We ran DFT (r2SCAN) on an O atom (bonded to 1 In, 1 Ga and 1 Zn at 1.84 to 2.13 Å) in low-density a-InGaZnO4 model with ρ = 5.24 g·cm⁻³ (defect-free, quenched sample 4) (remark: such values missed their lab check; a learned potential made the glass) and found that its quadrupole coupling C_Q of ¹⁷O is 4.10 MHz and its field-gradient asymmetry η is 0.55.